DFT results

Task: estimate the r²SCAN result for monoclinic ZnSiPSb [Cc].
Answer: mean separation ⟨d⟩ between antimony and its 4 closest neighbors 2.599 Å

Task: estimate the PBEsol result for orthorhombic CdIn₂GeSb₂As₂ [Fmm2].
Answer: mean separation ⟨d⟩ between antimony and its 4 closest neighbors 2.745 Å

Q: What does r²SCAN give for monoclinic Zn₂Sn₂AsBiSb₂ [C2]?
A: The mean separation ⟨d⟩ between antimony and its 4 closest neighbors is 2.734 Å and the mean separation ⟨d⟩ between bismuth and its 4 closest neighbors is 2.832 Å.

Q: What does PBEsol give for orthorhombic BaMnNiSbAs [C222₁]?
A: The mean separation ⟨d⟩ between antimony and its 4 closest neighbors is 2.571 Å.

Task: estimate the r²SCAN result for Ga3AlNSb3 [Pm].
Answer: mean separation ⟨d⟩ between antimony and its 4 closest neighbors 2.639 Å

Q: What does PBEsol give for triclinic BeZnSi₂SbP₃ [P1]?
A: The mean separation ⟨d⟩ between antimony and its 4 closest neighbors is 2.499 Å.

Task: estimate the HSE06 result for monoclinic ordered In₀.₂₅Al₀.₇₅P₀.₅Sb₀.₂₅As₀.₂₅ [Cm].
Answer: mean separation ⟨d⟩ between antimony and its 4 closest neighbors 2.627 Å and mean separation ⟨d⟩ between arsenic and its 4 closest neighbors 2.516 Å

Task: estimate the HSE06 result for orthorhombic ordered In₀.₅Al₀.₅P₀.₂₅Sb₀.₅As₀.₂₅ [Pmm2].
Answer: mean separation ⟨d⟩ between antimony and its 4 closest neighbors 2.708 Å

Q: What does HSE06 give for monoclinic ordered In₀.₂₅Ga₀.₂₅Al₀.₅Sb₀.₂₅As₀.₇₅ [Cm]?
A: The mean separation ⟨d⟩ between antimony and its 4 closest neighbors is 2.648 Å and the mean separation ⟨d⟩ between arsenic and its 4 closest neighbors is 2.531 Å.

Task: estimate the r²SCAN result for orthorhombic Ga₃Sb₂N [Cmc2₁].
Answer: mean separation ⟨d⟩ between antimony and its 4 closest neighbors 2.656 Å

Task: estimate the HSE06+D3 result for monoclinic Hg₂SbPO₄I₂ [Pm].
Answer: mean separation ⟨d⟩ between antimony and its 4 closest neighbors 2.087 Å and mean separation ⟨d⟩ between phosphorus and its 4 closest neighbors 1.859 Å

Q: What does r²SCAN give for InGa4Sb2P3 [Cm]?
A: The mean separation ⟨d⟩ between antimony and its 4 closest neighbors is 2.638 Å and the mean separation ⟨d⟩ between phosphorus and its 4 closest neighbors is 2.441 Å.